Simulation summary

rhombohedral SnSiGe2(11-20) (space group R3m), 4.1 Å film, hydrogen-capped
functional: PBE
CBM depth below vacuum: 2.92 eV

monoclinic Ga4TeSe3 (space group Cm), 2D form, 1 layer
functional: PBE+D3(BJ)
remark: doubtful
CBM depth below vacuum: 4.00 eV

Bi3SbO2S4, 2D form
functional: SCAN
remark: doubtful
CBM depth below vacuum: 3.54 eV

CdCl2, antimony at the cadmium position in a sheet, 14.3% Sb
functional: PBEsol
CBM depth below vacuum: 3.86 eV

hexagonal ZnS(10-10), 6.6 Å film
functional: LDA
CBM depth below vacuum: 3.59 eV
measured: ZnS (phase not stated): electron affinity 3.9 eV (300 K)

monoclinic AlCl3 (space group C2/m), 2D form, 2 layers
functional: PBE+D3
CBM depth below vacuum: 2.48 eV

CdZnSSe (space group P3m1), (11-20) surface, 4.1 Å film
functional: PBE
CBM depth below vacuum: 3.63 eV

alpha-quartz SiO2 (space group P3221), (0001) surface, 7.3 Å film
functional: HSE06@PBE
CBM depth below vacuum: 4.33 eV
measured: SiO2 (amorphous): electron affinity 0.9 eV (298 K)

monoclinic ZrHfO4(001) (space group P2/c), 7.9 Å film
functional: RPBE
CBM depth below vacuum: 2.03 eV

monoclinic SnGeS2Se2 (space group Pm), 2D form, 1 layer
functional: rev-vdW-DF2
remark: doubtful
CBM depth below vacuum: 5.94 eV

3R-MoSSe (space group R3m), 2D form, 4 layers
functional: LDA+SOC
remark: doubtful
CBM depth below vacuum: 3.91 eV

wurtzite BN(10-10), 8.8 Å film
functional: HSEsol
CBM depth below vacuum: 2.07 eV
measured: BN (cubic, F-43m): electron affinity -0.3 eV

rhombohedral CrSiTe3 (space group R-3), 2D form, 2 layers
functional: PBE+D3(BJ)
CBM depth below vacuum: 4.49 eV

MgAl2H8, Cd substituting for Al in a sheet, 1 in 8
functional: PBEsol
remark: doubtful
CBM depth below vacuum: 5.74 eV

fergusonite LaNbO4(010), 11.4 Å film
functional: HSE06@PBE
CBM depth below vacuum: 2.37 eV

α-quartz-type BeF2(0001), 5.2 Å film
functional: r2SCAN
CBM depth below vacuum: 1.85 eV